Computed values

## Ag5Te2Se (No. 15)
r²SCAN results
shortest distance between two atoms: 2.558 Å

## V2NiS4 (No. 12)
r²SCAN results
shortest distance between two atoms: 2.284 Å

## Au9Sn (C2/m)
GGA-PBEsol results
shortest distance between two atoms: 2.859 Å

## MnLiF4 (No. 14)
HSE results
shortest distance between two atoms: 1.821 Å

## Zn2SrCs2S4 (No. 12)
GGA-PBEsol results
shortest distance between two atoms: 2.269 Å

## ThPo2Br2 (No. 12)
GGA-PBEsol results
shortest distance between two atoms: 2.895 Å

## Ti2NbHfC4 (No. 8)
r²SCAN results
shortest distance between two atoms: 2.165 Å

## Zn4Rh2Mg3 (No. 12)
r²SCAN results
shortest distance between two atoms: 2.635 Å

## CrRh (Cmmm)
r²SCAN results
remark: doubtful
shortest distance between two atoms: 2.163 Å

## Hf2TiC2 (C2/m)
r²SCAN results
shortest distance between two atoms: 2.094 Å

## CuNi3 (No. 12)
GGA-PBEsol results
shortest distance between two atoms: 2.443 Å

## CdSnO2 (P21/m)
r²SCAN results
shortest distance between two atoms: 2.043 Å